Calculated properties

Calculations on Ar bound to the Al vacancy in AlTiN$_{2}$ (I4$_{1}$/amd, tetragonal) (Ar next to 6 N and 3 Ti and 5 Al, one Ti atom moved from its own site to a site of Al) with r2SCAN (remark: not checked against measurements; the small cell strains the interstitial, raising its energy; the lone vacancy reconstructs, with one Ti atom moved from its own site to a site of Al) yield a vacancy trapping energy of interstitial argon neglecting zero-point energy (positive when trapping is favorable) of 5.40 eV and a ZPE-corrected binding energy of interstitial argon to the vacancy (positive for attraction) of 5.40 eV.